Task: estimate the vdW-DF-cx result for Pd substituting for Ag (4-fold site) in Sr2Ag3InBi4 in C222 (1 in 9) (remark: doubtful: it includes the strain energy of another functional's geometry).
Answer: energy of substitution -0.38 eV

Task: estimate the vdW-DF2 result for In2GaAlP2As2 in C2 (remark: doubtful: the gap is so narrow that the bands may be crossed or inverted).
Answer: calculated bandgap energy 0.03 eV

Task: estimate the DFT (PBEsol) result for a neutral Ag vacancy (site 1 of 2) in Ag3BiSe4 in Pmn21 (32-atom cell, from the pure elements) (remark: doubtful: a reported test of magnetic order or of stability may not show what is said of it).
Answer: energy of formation 0.58 eV

Q: What does DFT (PBEsol) give for ScAgF₄(110) surface in No. 14 (9.7 Å thick film)?
A: The ionization potential (IP) is 6.57 eV.

Task: estimate the DFT (PBEsol) result for Fe₂TlSe₂(100) surface in No. 139 (3.6 Å thick film).
Answer: mean NN distance 2.499 Å, slab thickness between the outermost nuclei 2.082 Å and minimum interatomic distance 2.297 Å

Q: What does OFR2 give for a neutral Al interstitial in Y2ScNiCu2Al3 in Amm2 (36-atom cell)?
A: The density of states N(E) averaged over approximately EF ± 0.4 eV is 0.606 states/eV per atom.

Q: What does SevenNet-0 (machine-learned potential) give for LaRh2CoGa4 in R-3m (remark: without LO-TO splitting)?
A: The highest optical phonon frequency at Γ is 209 cm^-1.

Task: estimate the DFT (PBEsol) result for Sc5Ga3 in C2/m.
Answer: a-axis length 7.990 Å, unit-cell parameter b 13.84 Å and lattice parameter c 5.865 Å

Task: estimate the OFR2 result for neutral antisite copper on the platinum sublattice in Pt₂CuIn in No. 139 (32-atom supercell).
Answer: density of states N(E) averaged over approximately EF ± 0.4 eV 0.284 states/eV per atom

Task: estimate the HSEsol+SOC result for CsAsF4 in C2.
Answer: calculated bandgap energy 6.19 eV

Q: What does DFT (PBEsol) give for CoPdGe₂Si₂ in No. 160?
A: The volume per atom is 15.0 Å³ per atom.

Q: What does DFT (r2SCAN) give for the (11-20) surface of NaAg2TlSe2 in P-3m1 (6.7 Å film)?
A: The ionization potential (IP) is 5.01 eV.

Q: What does DFT-LDA give for iridium substituting for zinc (site 1 of 8) in zinc sulfide (ZnS) in No. 156 (12.5% Ir doping)?
A: The calculated E_LUMO − E_HOMO is 0.000 eV.

Q: What does DFT (r2SCAN) give for Ta₄AlGe(100) surface in No. 97 (6.2 Å thick film)?
A: The density of states N(E) averaged over approximately EF ± 0.2 eV is 1.044 states/eV per atom.

Q: What does hybrid DFT (HSE06) give for the (010) surface of Zr5CN4 in Immm (9.1 Å film) (remark: doubtful: it includes the strain energy of another functional's geometry)?
A: The E_surf is 1.55 J m⁻².

Task: estimate the DFT (PBEsol) result for Ag₉AuSn₄ in No. 1 (intermediate pair).
Answer: density of states N(E) averaged over approximately EF ± 0.4 eV 0.305 states/eV per atom and pair association energy (negative favors association) -0.005 eV